Computed values

| formula | method | result |
|---|---|---|
| S-decorated Σ3(112) GB in Cu (interstitial position 1) | PET-MAD (a learned potential) | per-defect segregation energy 0.0183 eV; γ_GB 0.674 J m-2; volume expansion per unit boundary area 1.12 Å |
| P for Ge in plane 4 (site 4, with 1 Ge and 3 Si as neighbours) at a contact of amorphous Ti0.33(Si,Ge)0.67 on Si0.5Ge0.5, sample 2 | r²SCAN (VASP, relaxed) | bulk-to-site segregation energy -0.47 eV; change in electron Schottky barrier height -0.941 eV; V_doped − V_undoped -1.68 Å^3 |
| O-Si(IV)-O pathway for oxygen transport in amorphous SiO2 (structure A, around site 1, 119° and 138° Si-O-Si linkages) | PET-MAD (a learned potential) | net energy change on hopping 0.140 eV; E_mig 1.99 eV |
| O2 on Zn_ML/Re(0001) (ε = -2.5%, θ_O = 1/4 ML) | PET-MAD (a learned potential, free layers: 2, layers: 4) | activation energy for O2 dissociation 0.00 eV; O2 dissociative chemisorption energy -5.81 eV |
| K hop via O-Si⁴⁺-O (Si(111)/SiO2 interface, model A, around site 6, ∠Si-O-Si 130°/120°, strain -2.4%) | PET-MAD (a learned potential) | formation energy referenced to the atom in crystalline Si -7.42 eV; net energy change on hopping 0.0107 eV |
| O/Cu/Cu/V(110) at +2% strain | PET-MAD (a learned potential) | energy of adsorption of oxygen at 1/4 ML surface coverage -3.19 eV; adsorption energy of oxygen on increasing the coverage from 1/4 to 1/2 ML -2.25 eV; adsorption energy of oxygen on increasing the coverage from 1/2 to 1 ML -0.313 eV; surface-normal vibrational wavenumber of O at 1/4 ML 216 cm^-1 |
| arsenic impurity occupying silicon site 3 in plane 2, surrounded by 4 Si, at an amorphous Ti0.33Si0.67 contact on silicon (sample 4) | r²SCAN (VASP, relaxed) | bulk-to-site segregation energy -0.543 eV; change in electron Schottky barrier height -0.523 eV; V_doped − V_undoped 0.988 Å^3 |
| Ga dopant occupying the Ge position surrounded by 4 Ti and 2 Si within amorphous Ti0.33(Si,Ge)0.67 in contact with Si0.5Ge0.5 (site 3 of sample 3) | r²SCAN (VASP, relaxed) | bulk-to-site segregation energy -0.203 eV; change in electron Schottky barrier height 0.135 eV; V_doped − V_undoped 0.450 Å^3 |
| O2 on Ir(111) with 3/8 ML of preadsorbed O next to the pair | r²SCAN (our DFT code) | activation energy for O2 dissociation 0.10 eV; O2 dissociative chemisorption energy -2.18 eV; work function before O2 adsorption 6.04 eV |
| Sn dopant occupying Si site 3 in plane 1 of an amorphous Ti0.50Si0.50 contact to Si (2 Ti and 3 Si nearest neighbors, sample 10) | r²SCAN (VASP, relaxed) | bulk-to-site segregation energy -0.296 eV; change in electron Schottky barrier height -0.0288 eV; V_doped − V_undoped 9.69 Å^3 |
| Si migration along O-Si⁴⁺-O in amorphous SiO2 (model B, around site 1, Si-O-Si angles 117° and 130°) | PET-MAD (a learned potential) | net energy change on hopping -0.0288 eV; E_mig 0.615 eV |
| H3Si–Cl bond activation via SiHF insertion | CCSD(T) (Psi4, basis: jun-cc-pV(T+d)Z) | prereactive complex binding energy 14.33 kJ mol⁻¹; insertion barrier ΔE‡ 21.16 kJ mol⁻¹ |
| Al migration along Ge–O–Si⁴⁺ (Ge replacing Si³⁺) at the Si(111)/SiO2 interface under +0.7% strain (model A, across bridge 40, Si–O–Si angle 159°) | PET-MAD (a learned potential) | net energy change on hopping 1.56 eV; E_mig 1.97 eV |
| Σ5(310) grain boundary in Co, second form, with H in hole 1 and Si in hole 2 and Si in hole 3 and F for its roomy atom | r²SCAN (our DFT code) | specific grain boundary resistance 1.819 fΩ m² |
| exchange between HCOF and F2(H3C)Si–OCF3 | CCSD(T) at the basis limit | activation energy 1.425 eV; E_rxn -0.425 eV |
| Ir Σ5(210) grain boundary with B at interstitial site 1 | DFT-r2SCAN | per-defect segregation energy -1.74 eV; γ_GB -0.0624 J m-2; volume expansion per unit boundary area 0.567 Å; specific grain boundary resistance 0.4883 fΩ m² |
| Ru (10-13) grain boundary (structure 2) with B at interstitial sites 1, 2 and 3 | PET-MAD (a learned potential) | per-defect segregation energy -1.18 eV; volume expansion per unit boundary area 1.03 Å |
| O/Al(111) system at an applied strain of -4.8% | the mean of r²SCAN and BEEF-vdW | energy of adsorption of oxygen at 1/4 ML surface coverage -4.36 eV; adsorption energy of oxygen on increasing the coverage from 1/4 to 1/2 ML -4.33 eV; adsorption energy of oxygen on increasing the coverage from 1/2 to 1 ML -4.58 eV; change in work function at a coverage of 1/4 monolayer 0.07 eV; layer inversion energy for the two outermost layers under adsorbed oxygen 0.00 eV atom⁻¹ |
| the insertion of AlH into H3Si-OH | CCSD(T) (PySCF, jul-cc-pV(D+d)Z) | prereactive complex binding energy 33.31 kJ mol⁻¹; insertion barrier ΔE‡ 16.25 kJ mol⁻¹; energy of reaction -162.88 kJ mol⁻¹ |
| insertion Ga(CH3) + H3Si–SiH3 → H3Si–Ga(CH3)–SiH3 | ωB97M-V (Psi4) | energy of reaction -75.19 kJ mol⁻¹; attacker singlet/triplet gap 225.22 kJ mol⁻¹ |
| Σ5(210) Rh GB co-doped with B (interstitial position 1) and Si (compact substitutional position) | PET-MAD (a learned potential) | per-defect segregation energy -0.854 eV; volume expansion per unit boundary area 1.19 Å |
| Σ17(410) grain boundary in Co with F at interstitial sites 1 and 3 | DFT-r2SCAN | per-defect segregation energy -2.30 eV; γ_GB -1.51 J m-2; volume expansion per unit boundary area 0.987 Å |
| Ga_Ge in the film at the a-Ti0.50Ge0.50/Ge interface (sample 1, site 11, neighbors: 8 Ti, 1 Ge) | DFT-r2SCAN | V_doped − V_undoped 0.300 Å^3; energy left over after taking out the dopant atom 0.00066 eV; magnitude of the residual volume change after removing the dopant 0.27 Å^3 |
| C substituting for Ge in the amorphous Ti0.50(Si,Ge)0.50 contact film on Si0.5Ge0.5 (site 17 with 5 Ti, 1 Ge and 3 Si neighbors, wide sample 3) | a tunnelling model on HSE06+SOC | log₁₀ of contact resistivity ρ_c in Ω-cm² -8.79 |